Bi4S3OTe2 (space group No. 21)
functional: PBEsol+D3(BJ)
remark: doubtful: it includes the strain energy of another functional's geometry
energy of mixing ΔE_mix (reference states: Bi2O2Te and Bi2S2Te, both in space group I4/mmm): 77.75 meV/atom

Bi2SOTe (space group No. 119)
functional: rMS-RPBEl
remark: doubtful: it includes the strain energy of another functional's geometry
energy of mixing ΔE_mix (reference states: Bi2O2Te and Bi2S2Te, both in space group I4/mmm): 176.5 meV/atom